Calculations on CuAuF₅ (010) in P-1, triclinic (terminated by a half layer of Au, with F beneath) with DFT-r2SCAN yield an outward relaxation of surface Au atoms relative to the slab center of -0.89 Å. With DFT-r2SCAN, we obtain for a self-trapped electron in BaSrMgSi₂O₇ in P2₁, monoclinic (remark: no self-trapped carrier was found) a stabilisation energy of the self-trapped state of 0.00 eV. With DFT-r2SCAN, we obtain for La₂NCl₃ (011) in Ibam, orthorhombic (La-terminated, with Cl beneath) an outward relaxation of surface La atoms relative to the slab center of -0.51 Å. With DFT-HSE06, we obtain for the (10-11) surface of Ag2GaAlO4 in P-3m1 (ending in half a plane of Ga over O, from the bulk band edges) an electron affinity χ of 3.14 eV. Calculations on AgZn₂AlTe₄ (001) in I-42m, tetragonal (terminated by a half layer of Zn, with 2 Te beneath, from the bulk band edges) with DFT-HSE06 yield an electron affinity χ of 3.40 eV. With r²SCAN+rVV10 with HSE06 band edges, we obtain for F on Te's site in CuIn3P2Te2 in P-4m2 a (1−/1+) CTL above the VBM of 0.65 eV and a (1−/1+) CTL below the CBM of 0.16 eV. With DFT-HSE06, we obtain for Al on Si's site next to P on C's site in 4H-SiC in P63mc a total spin moment for q = 0 of 0 μB. With r²SCAN with HSE06 band edges, we obtain for a Mg vacancy in chalcopyrite MgGeP₂ a number of unpaired electrons per defect of charge +4 of 0.00, a number of unpaired electrons per defect of charge +3 of 1, a number of unpaired electrons per defect of charge +2 of 0.00, a number of unpaired electrons per defect of charge +1 of 1, a number of unpaired electrons per defect of charge 0 of 0.00 and a number of unpaired electrons per defect of charge -1 of 1.